Calculated properties

## ordered Sc2Te2.5Se0.5 (space group C2/m, no. 12)
Boltzmann equation in r²SCAN results
r2SCAN BTE coherent share of κ_lat at 300 K: 5.00 %
mean phonon Γ/ω at 300 K (r2SCAN BTE): 2.10 %

## Mn (space group Im-3m, no. 229)
OFR2 results
ρ: 8.35 g/cc
DOS at E_F: 1.38 per eV per atom
measured: Mn (cubic): density = 7.3 g/cm³

## (012) Cl4N3Sb surface (space group P21/c, no. 14)
r²SCAN+rVV10 results
specific surface energy: 0.11 J/m^2

## Ruddlesden–Popper O7Sr3Zr2 (space group Cmc21, no. 36)
r2SCAN results
ρ: 5.21 g/cc
energy relative to the most stable decomposition products: 7 meV/atom
atomization energy per atom: 6.54 eV atom⁻¹